Simulation summary

| formula | case | theory | remark | mean static dielectric constant at fixed strain | static permittivity normal to the film at fixed strain, with its long axis along the film's normal and its twofold axis in the film's plane | ε_∞ (mean) | smallest principal value of ε_r^S (static) | intermediate principal component of the static permittivity tensor (clamped) | highest principal static relative permittivity at constant strain |
|---|---|---|---|---|---|---|---|---|---|
| P21/c HfO2 with 3.12% of the cations replaced by Be, charge-balanced by O vacancies at 1.56% site concentration | lattice-matched to the polar phase's (001) plane under 0% biaxial strain, own minimum-energy orientation, cation disorder from a single Hf31BeO63 SQS | PBEsol | not checked against measurements | 18.0 | 15.1 | 4.89 | 14.9 | 19.5 | 19.8 |